Simulation summary

Within SevenNet-l3i5 (machine-learned potential), TaNb5Ir2 in P-4m2 is found to have a Voigt–Reuss–Hill shear modulus of 43.64 GPa, a Hill-averaged Young's modulus of 123.2 GPa, a stiffness matrix element C11 of 304.3 GPa, a stiffness matrix element C12 of 196.9 GPa, a stiffness matrix element C13 of 195.1 GPa and a stiffness matrix element C33 of 290.6 GPa. As measured, Ni (Fm-3m) has a shear modulus of 76 GPa (fcc), a Young's modulus of 200 GPa (fcc, 298 K), a C11 of 250 GPa (single crystal, 298 K, demagnetised), a C12 of 147.3 GPa (cubic, single crystal, 298 K), a C44 of 118.5 GPa (298 K) and a Poisson's ratio of 0.312 (293 K, unmagnetised, soft). Ni was studied in PET-OMat-S (machine-learned potential), where its Voigt–Reuss–Hill shear modulus equals 93.11 GPa, its Hill-averaged Young's modulus equals 242.8 GPa, its stiffness matrix element C11 equals 283.6 GPa, its stiffness matrix element C12 equals 168.2 GPa, its stiffness matrix element C44 equals 128.3 GPa and its Poisson's ratio (Hill) equals 0.304. Within MACE-MPA-0 (machine-learned potential), intermetallic Sc3PtAu2 in P4/mmm is found to have a Voigt–Reuss–Hill shear modulus of 39.92 GPa, a Hill-averaged Young's modulus of 105.5 GPa, a stiffness matrix element C11 of 137.9 GPa, a stiffness matrix element C12 of 77.10 GPa, a stiffness matrix element C13 of 79.24 GPa and a stiffness matrix element C33 of 140.1 GPa. Within PET-OMAD-S+D3(BJ) (machine-learned potential), Cs2SrTe2 (cesium strontium telluride) in Ibam is found to have a Voigt–Reuss–Hill shear modulus of 3.83 GPa, a Hill-averaged Young's modulus of 10.53 GPa, a Poisson's ratio (Hill) of 0.374, a longitudinal wave velocity of the polycrystalline aggregate of 2.131 km/s, a polycrystalline transverse sound velocity of 0.957 km/s and a Debye temperature derived from elastic moduli of 88.25 K. Within SevenNet-l3i5 (machine-learned potential), Ba6SnO8 in Fm-3m is found to have a Voigt–Reuss–Hill shear modulus of 37.84 GPa, a Hill-averaged Young's modulus of 96.04 GPa, a stiffness matrix element C11 of 121.5 GPa, a stiffness matrix element C12 of 43.17 GPa, a stiffness matrix element C44 of 36.98 GPa and a Poisson's ratio (Hill) of 0.269. Within PET-OMat-S (machine-learned potential), Sn3Ge2Si7 in Cm is found to have a Voigt–Reuss–Hill shear modulus of 37.75 GPa, a Hill-averaged Young's modulus of 94.47 GPa, a Poisson's ratio (Hill) of 0.251, an estimated Vickers hardness (empirical correlation) of 5.700 GPa, a longitudinal wave velocity of the polycrystalline aggregate of 5.342 km/s and a polycrystalline transverse sound velocity of 3.079 km/s. intermetallic YMn3Zn9 in C2/m was studied in SevenNet-0 (machine-learned potential) (remark: not the ground state), where its Voigt–Reuss–Hill shear modulus equals 22.82 GPa, its Hill-averaged Young's modulus equals 61.20 GPa, its Poisson's ratio (Hill) equals 0.341, its longitudinal wave velocity of the polycrystalline aggregate equals 3.683 km/s, its polycrystalline transverse sound velocity equals 1.809 km/s and its Debye temperature derived from elastic moduli equals 242.9 K. CsNiS2 (cesium nickel sulfide) in Immm was studied in PET-OMat-S (machine-learned potential), where its Voigt–Reuss–Hill shear modulus equals 4.51 GPa, its Hill-averaged Young's modulus equals 12.39 GPa, its Poisson's ratio (Hill) equals 0.373, its longitudinal wave velocity of the polycrystalline aggregate equals 2.440 km/s, its polycrystalline transverse sound velocity equals 1.097 km/s and its Debye temperature derived from elastic moduli equals 120.9 K. Within MACE-MPA-0 (machine-learned potential), Nb4ZnC2As in P-6m2 is found to have a Voigt–Reuss–Hill shear modulus of 83.73 GPa, a Hill-averaged Young's modulus of 216.2 GPa, a stiffness matrix element C11 of 281.8 GPa, a stiffness matrix element C12 of 117.8 GPa, a stiffness matrix element C13 of 131.3 GPa and a stiffness matrix element C33 of 231.9 GPa. NbRuFeIn in F-43m was studied in r2SCAN, where its Voigt–Reuss–Hill shear modulus equals 107.9 GPa, its Hill-averaged Young's modulus equals 277.6 GPa, its stiffness matrix element C11 equals 349.3 GPa, its stiffness matrix element C12 equals 150.5 GPa and its stiffness matrix element C44 equals 113.9 GPa. EuCu2Al in R-3m was studied in HSE06 (remark: doubtful: differences from other cells or methods may come from unequal k-meshes, smearings or other settings), where its Voigt–Reuss–Hill shear modulus equals 24.05 GPa, its Hill-averaged Young's modulus equals 62.39 GPa, its stiffness matrix element C11 equals 118.0 GPa, its stiffness matrix element C12 equals 50.69 GPa and its stiffness matrix element C44 equals 14.07 GPa. Within PET-OMAD-S (machine-learned potential), NaLi2LaP2 in P-3m1 is found to have a Voigt–Reuss–Hill shear modulus of 38.45 GPa, a Hill-averaged Young's modulus of 91.60 GPa, a stiffness matrix element C11 of 110.7 GPa, a stiffness matrix element C12 of 26.20 GPa, a stiffness matrix element C13 of 25.76 GPa and a stiffness matrix element C33 of 75.15 GPa. intermetallic Mo3Cu in Pm-3n was studied in PET-OMAD-S (machine-learned potential), where its Voigt–Reuss–Hill shear modulus equals 98.67 GPa, its Hill-averaged Young's modulus equals 259.1 GPa, its stiffness matrix element C11 equals 423.4 GPa, its stiffness matrix element C12 equals 134.6 GPa, its stiffness matrix element C44 equals 76.15 GPa and its Poisson's ratio (Hill) equals 0.313. Within PET-OMat-S (machine-learned potential), intermetallic CaIrNi in Imma is found to have a Voigt–Reuss–Hill shear modulus of 59.67 GPa, a Hill-averaged Young's modulus of 154.9 GPa, a Poisson's ratio (Hill) of 0.298, a longitudinal wave velocity of the polycrystalline aggregate of 4.639 km/s, a polycrystalline transverse sound velocity of 2.489 km/s and a Debye temperature derived from elastic moduli of 323.6 K. Ca4N2HBr in R-3m was studied in PET-OMat-S+D3(BJ) (machine-learned potential), where its Voigt–Reuss–Hill shear modulus equals 38.20 GPa, its Hill-averaged Young's modulus equals 93.21 GPa, its stiffness matrix element C11 equals 129.8 GPa, its stiffness matrix element C12 equals 35.15 GPa, its stiffness matrix element C13 equals 25.16 GPa and its stiffness matrix element C33 equals 82.86 GPa. Within MACE-MPA-0 (machine-learned potential), Mg2SnS4 (magnesium tin sulfide) in Cmc21 is found to have a Voigt–Reuss–Hill shear modulus of 25.54 GPa, a Hill-averaged Young's modulus of 64.79 GPa, a Poisson's ratio (Hill) of 0.269, a longitudinal wave velocity of the polycrystalline aggregate of 4.893 km/s, a polycrystalline transverse sound velocity of 2.752 km/s and a Debye temperature derived from elastic moduli of 331.5 K. RuSbP in Pmn21 was studied in SevenNet-l3i5 (machine-learned potential), where its Voigt–Reuss–Hill shear modulus equals 55.01 GPa, its Hill-averaged Young's modulus equals 146.1 GPa, its Poisson's ratio (Hill) equals 0.328, its longitudinal wave velocity of the polycrystalline aggregate equals 5.246 km/s, its polycrystalline transverse sound velocity equals 2.655 km/s and its Debye temperature derived from elastic moduli equals 338.1 K. intermetallic Na2Li2CaBi2 in R-3m was studied in PET-MAD-S 1.6 (machine-learned potential), where its Voigt–Reuss–Hill shear modulus equals 20.04 GPa, its Hill-averaged Young's modulus equals 47.43 GPa, its stiffness matrix element C11 equals 59.61 GPa, its stiffness matrix element C12 equals 12.33 GPa, its stiffness matrix element C13 equals 11.29 GPa and its stiffness matrix element C33 equals 39.71 GPa. Within MACE-MPA-0 (machine-learned potential), Sr3Ta2ZrO9 (strontium tantalum zirconium oxide) in P-3m1 is found to have a Voigt–Reuss–Hill shear modulus of 68.46 GPa, a Hill-averaged Young's modulus of 180.5 GPa, a stiffness matrix element C11 of 250.6 GPa, a stiffness matrix element C12 of 111.8 GPa, a stiffness matrix element C13 of 132.4 GPa and a stiffness matrix element C33 of 235.0 GPa. Cs2CuSnTeSe3 in Cm was studied in MACE-MPA-0 (machine-learned potential), where its Voigt–Reuss–Hill shear modulus equals 7.09 GPa, its Hill-averaged Young's modulus equals 18.59 GPa, its Poisson's ratio (Hill) equals 0.312, its longitudinal wave velocity of the polycrystalline aggregate equals 2.347 km/s, its polycrystalline transverse sound velocity equals 1.228 km/s and its Debye temperature derived from elastic moduli equals 124.0 K. Measurements on InSb (zincblende, F-43m) find a shear modulus of 24.2 GPa (isotropic polycrystal average) and a Young's modulus of 61.9 GPa (isotropic polycrystal average). wurtzite InSb was studied in r2SCAN, where its Voigt–Reuss–Hill shear modulus equals 21.96 GPa, its Hill-averaged Young's modulus equals 56.31 GPa, its stiffness matrix element C11 equals 75.40 GPa, its stiffness matrix element C12 equals 31.20 GPa, its stiffness matrix element C13 equals 21.54 GPa and its stiffness matrix element C33 equals 88.00 GPa. BiNbO4 in P2/c was studied in SevenNet-0 (machine-learned potential), where its Voigt–Reuss–Hill shear modulus equals 35.81 GPa, its Hill-averaged Young's modulus equals 93.43 GPa, its Poisson's ratio (Hill) equals 0.304, its longitudinal wave velocity of the polycrystalline aggregate equals 4.190 km/s, its polycrystalline transverse sound velocity equals 2.221 km/s and its Debye temperature derived from elastic moduli equals 307.0 K. intermetallic Mn2NiZn3 in P4/mmm was studied in MACE-MPA-0 (machine-learned potential), where its Voigt–Reuss–Hill shear modulus equals 54.00 GPa, its Hill-averaged Young's modulus equals 139.8 GPa, its stiffness matrix element C11 equals 177.0 GPa, its stiffness matrix element C12 equals 54.80 GPa, its stiffness matrix element C13 equals 106.6 GPa and its stiffness matrix element C33 equals 133.5 GPa. CoAgAl2 in Fm-3m was studied in PET-OMat-S (machine-learned potential), where its Voigt–Reuss–Hill shear modulus equals 39.71 GPa, its Hill-averaged Young's modulus equals 108.0 GPa, its stiffness matrix element C11 equals 151.4 GPa, its stiffness matrix element C12 equals 118.0 GPa, its stiffness matrix element C44 equals 70.00 GPa and its Poisson's ratio (Hill) equals 0.360. Within PET-OMat-S (machine-learned potential), intermetallic Cr6PdGa in Pm-3 is found to have a Voigt–Reuss–Hill shear modulus of 82.15 GPa, a Hill-averaged Young's modulus of 218.7 GPa, a stiffness matrix element C11 of 374.9 GPa, a stiffness matrix element C12 of 136.4 GPa, a stiffness matrix element C44 of 63.76 GPa and a Poisson's ratio (Hill) of 0.331. Zr2HfCu3 in P4/mmm was studied in PET-OMat-S (machine-learned potential), where its Voigt–Reuss–Hill shear modulus equals 25.03 GPa, its Hill-averaged Young's modulus equals 70.04 GPa, its stiffness matrix element C11 equals 130.3 GPa, its stiffness matrix element C12 equals 109.1 GPa, its stiffness matrix element C13 equals 109.4 GPa and its stiffness matrix element C33 equals 128.5 GPa. Within SevenNet-l3i5 (machine-learned potential), intermetallic MnCoNi6 in Pmm2 is found to have a Voigt–Reuss–Hill shear modulus of 77.83 GPa, a Hill-averaged Young's modulus of 204.2 GPa, a Poisson's ratio (Hill) of 0.312, a longitudinal wave velocity of the polycrystalline aggregate of 5.677 km/s, a polycrystalline transverse sound velocity of 2.969 km/s and a Debye temperature derived from elastic moduli of 445.2 K. Within SevenNet-l3i5 (machine-learned potential), Zn2SnSiO6 in R3 is found to have a Voigt–Reuss–Hill shear modulus of 93.34 GPa, a Hill-averaged Young's modulus of 241.8 GPa, a stiffness matrix element C11 of 361.0 GPa, a stiffness matrix element C12 of 159.4 GPa, a stiffness matrix element C13 of 119.6 GPa and a stiffness matrix element C33 of 278.2 GPa. Li3BiSe4 (lithium bismuth selenide) in I-42m was studied in PET-OMat-S (machine-learned potential), where its Voigt–Reuss–Hill shear modulus equals 8.47 GPa, its Hill-averaged Young's modulus equals 22.74 GPa, its stiffness matrix element C11 equals 29.53 GPa, its stiffness matrix element C12 equals 21.53 GPa, its stiffness matrix element C13 equals 19.15 GPa and its stiffness matrix element C33 equals 37.25 GPa. Y2Pt3PdGa2 in P3m1 was studied in PET-OMAD-S (machine-learned potential), where its Voigt–Reuss–Hill shear modulus equals 44.07 GPa, its Hill-averaged Young's modulus equals 118.5 GPa, its stiffness matrix element C11 equals 195.5 GPa, its stiffness matrix element C12 equals 118.0 GPa, its stiffness matrix element C13 equals 83.30 GPa and its stiffness matrix element C33 equals 189.9 GPa. YGa3Al2N6 (yttrium gallium aluminum nitride) in C222 was studied in PBEsol, where its Voigt–Reuss–Hill shear modulus equals 69.56 GPa, its Hill-averaged Young's modulus equals 184.0 GPa, its Poisson's ratio (Hill) equals 0.323, its longitudinal wave velocity of the polycrystalline aggregate equals 7.271 km/s and its polycrystalline transverse sound velocity equals 3.720 km/s. Within PET-OMat-S (machine-learned potential), LiZnAs (lithium zinc arsenide) in P63mc is found to have a Voigt–Reuss–Hill shear modulus of 31.34 GPa, a Hill-averaged Young's modulus of 78.57 GPa, a stiffness matrix element C11 of 102.2 GPa, a stiffness matrix element C12 of 51.66 GPa, a stiffness matrix element C13 of 19.47 GPa and a stiffness matrix element C33 of 97.69 GPa.